First-principles data

| Formula | Symmetry | Theory | Result |
|---|---|---|---|
| triclinic Cd2SnPbPAs3 | #1 | PBEsol | ρ_calc 5.996 g/cc; nearest-neighbor distance averaged over all atoms 2.582 Å; unit cell dimension a 6.062 Å; b lattice parameter 6.101 Å; length of lattice vector c 7.398 Å; mean distance d_avg of the 4 nearest atoms from the As site 2.651 Å |
| Ba2ZrSnN4 | I-4 | PBEsol | average volume per atom 18.7 Å3/atom |
| cubic K2NbSbO6 | #225 | mBJ | CBM effective mass 0.34 m₀ |
| rhombohedral ordered Ga0.5Al0.5BN2 | #160 | mBEEF | average volume per atom 8.3 Å3/atom |